Simulation summary

## Co5Pd in Amm2, +1.5% biaxial strain in the (001) plane
PBEsol results
distance from cobalt to the furthest atom in its first coordination sphere: 2.634 Å
(001) out-of-plane strain: -1.154 %

## arsenopyrite-type cobalt diantimonide, +3% biaxial strain in the (001) plane
PBEsol results
distance from cobalt to the furthest atom in its first coordination sphere: 2.625 Å
(001) out-of-plane strain: -1.783 %